Computed values

Crystal  Space group  Case  Method  Remark  net spin magnetisation per cell [μB]  Maximum atom-resolved spin moment [μB]
Ca<sub>2</sub>Pt<sub>3</sub>O<sub>8</sub> (calcium platinum oxide)  #166  neutral vacant Ca site (Va<sub>Ca</sub>), simulation box of 26 atoms  LDA  doubtful: the moment doesn't fit the electron count, so bands are partly filled on this k-mesh  1.112  0.133